First-principles data

| compound | symmetry | case | functional | remark | result |
|---|---|---|---|---|---|
| Pd2AgCu9Sn4 | Pm | Zn substituting for Cu (site 3 of 9), 1 in 18 | PBEsol | - | DOS near EF (about ±0.4 eV) 0.291 states/eV per atom |
| cubic ScNbRuRh | No. 216 | - | GAM | - | DOS near EF (about ±0.4 eV) 0.850 states/eV per atom |
| tetragonal ordered BaIn₂.₅Ga₁.₅ | No. 115 | - | PBEsol | - | DOS near EF (about ±0.4 eV) 0.295 states/eV per atom |
| tetragonal CrRh₈ | No. 139 | neutral vacancy on the Rh sublattice (V_Rh) (next to 2 Cr and 10 Rh), 27 atoms per supercell | HSE06 | - | DOS near EF (about ±0.4 eV) 0.835 states/eV per atom |
| tetragonal Hf₂Co₆B | No. 123 | neutral Hf antisite on the Co site (Hf_Co) (13-fold site), 36 atoms per supercell | HISS | - | DOS near EF (about ±0.4 eV) 0.215 states/eV per atom; spin polarization near the Fermi level 54.81 %; total magnetic moment per cell 23 μB; largest on-site spin moment 2.148 μB |
| AuCu6Sn5 | P-6m2 | - | r²SCAN | - | DOS near EF (about ±0.4 eV) 0.353 states/eV per atom |
| tetragonal VWCr₂ | No. 123 | substitutional Mo on the W site (Mo_W), substituted fraction x = 1/8 | PBEsol | - | DOS near EF (about ±0.4 eV) 0.611 states/eV per atom |
| La4CuZn | P4/mmm | - | r²SCAN | - | DOS near EF (about ±0.4 eV) 1.213 states/eV per atom |
| orthorhombic Nb₂CN | No. 36 | substitutional B on the N site (B_N), substituted fraction x = 1/8 | r²SCAN | - | DOS near EF (about ±0.4 eV) 0.578 states/eV per atom |
| monoclinic ordered Ta₀.₆₂₅Nb₀.₃₇₅Co | No. 8 | - | PBEsol | - | DOS near EF (about ±0.4 eV) 0.725 states/eV per atom; alloy formation enthalpy from the Cmcm parent compounds TaCo and NbCo 0.340 meV/atom |
| Ca2Zn2In | P4/mbm | Al substituting for In, 1 in 6 | r2SCAN+SOC | - | DOS near EF (about ±0.4 eV) 0.550 states/eV per atom |
| tetragonal Au₃In₄Sn₂ | No. 119 | - | PBEsol | doubtful | DOS near EF (about ±0.4 eV) 0.371 states/eV per atom |
| orthorhombic ZrTiNb₂Si₈ | No. 21 | - | optB88-vdW | - | DOS near EF (about ±0.4 eV) 0.277 states/eV per atom |
| NbMo3S4Se4 | Pmm2 | Cl substituting for S (next to 3 Mo), 1 in 16 | HSE06+D3(BJ) | - | DOS near EF (about ±0.4 eV) 0.200 states/eV per atom |
| cubic Ir₇Cu | No. 225 | - | HSE06 | - | DOS near EF (about ±0.4 eV) 0.819 states/eV per atom |
| L10 NiPt | - | substitutional As on the Pt site (As_Pt), substituted fraction x = 1/16 | BEEF-vdW | - | DOS near EF (about ±0.4 eV) 1.427 states/eV per atom; spin polarization near the Fermi level -39.26 %; total magnetic moment per cell 14.75 μB; largest on-site spin moment 0.704 μB |
| monoclinic TaWS₂Se₂ | No. 6 | - | r2SCAN+D3(BJ) | - | DOS near EF (about ±0.4 eV) 0.351 states/eV per atom |
| tetragonal Ti₂WCu | No. 123 | neutral vacancy on the Cu sublattice (V_Cu), 32 atoms per supercell | HSE06 | - | DOS near EF (about ±0.4 eV) 0.751 states/eV per atom |
| monoclinic FeCo₇Pt₈ | No. 12 | substitutional Pd on the Pt site (Pd_Pt) (site 4 of 4), substituted fraction x = 1/24 | GAM | - | DOS near EF (about ±0.4 eV) 1.062 states/eV per atom; spin polarization near the Fermi level -70.70 %; total magnetic moment per cell 61.64 μB; largest on-site spin moment 3.164 μB |
| rhombohedral PtTe | No. 166 | - | HSE06 | - | DOS near EF (about ±0.4 eV) 0.379 states/eV per atom |
| trigonal VPt₃Se₅Te₃ | No. 156 | - | r²SCAN | - | DOS near EF (about ±0.4 eV) 0.341 states/eV per atom; spin polarization near the Fermi level 49.94 %; largest on-site spin moment 1.914 μB |
| TiMo2AlC2 | P63/mmc | - | rSCAN | doubtful: the average over energy may be far from the value at the Fermi level itself, and can even change the other way | DOS near EF (about ±0.4 eV) 0.428 states/eV per atom |
| C14 Laves phase NbCo₂ | - | - | mBEEF | - | DOS near EF (about ±0.4 eV) 1.179 states/eV per atom; spin polarization near the Fermi level -9.11 %; largest on-site spin moment 1.677 μB |
| rhombohedral RhPd₃Te₆ | No. 146 | substitutional Se on the Te site (Se_Te) (site 2 of 2), substituted fraction x = 1/18 | PBEsol | - | DOS near EF (about ±0.4 eV) 0.550 states/eV per atom |
| cubic BaW₄O₁₂ | No. 229 | substitutional Ti on the W site (Ti_W), substituted fraction x = 1/8 | optB88-vdW | - | DOS near EF (about ±0.4 eV) 0.123 states/eV per atom |
| TiMoSi2C4 | P3m1 | neutral C-on-Si antisite (site 2 of 2), 32-atom cell | r²SCAN | - | DOS near EF (about ±0.4 eV) 0.337 states/eV per atom |
| orthorhombic Sr₂AuGe₃ | No. 69 | substitutional Zn on the Ge site (Zn_Ge) (site 2 of 2), substituted fraction x = 1/12 | r²SCAN | - | DOS near EF (about ±0.4 eV) 0.293 states/eV per atom |
| monoclinic Ag₄AlGa₃Te₈ | No. 8 | - | r²SCAN | - | DOS near EF (about ±0.4 eV) 0.093 states/eV per atom; alloy formation enthalpy from the Pmn21 parent compounds AgAlTe₂ and AgGaTe₂ 0.063 meV/atom |
| hexagonal Fe₃Sn | - | substitutional W on the Sn site (W_Sn), substituted fraction x = 1/6 | PBEsol | - | DOS near EF (about ±0.4 eV) 0.934 states/eV per atom; spin polarization near the Fermi level -25.96 %; total magnetic moment per cell 34.2 μB; largest on-site spin moment 2.174 μB |
| monoclinic Ge₅Se₆ | No. 12 | substitutional S on the Se site (S_Se) (site 1 of 2), doped with 16.7% sulfur | LDA | - | DOS near EF (about ±0.4 eV) 0.401 states/eV per atom |
| α-Ti₂O₃ | - | substitutional Au on the Ti site (Au_Ti), doped with 6.25% gold | r²SCAN | doubtful: the average over energy may be far from the value at the Fermi level itself, and can even change the other way | DOS near EF (about ±0.4 eV) 0.458 states/eV per atom |
| orthorhombic NbPtSi | No. 62 | - | WC | - | DOS near EF (about ±0.4 eV) 0.576 states/eV per atom |